Simulation summary

compound, symmetry, functional, remark, total energy with respect to the Pca21 structure [meV per atom]
CoAsS (cobalt arsenide sulfide), "P2/m, #10", revTPSS, doubtful: it includes the strain energy of another functional's geometry, 133.4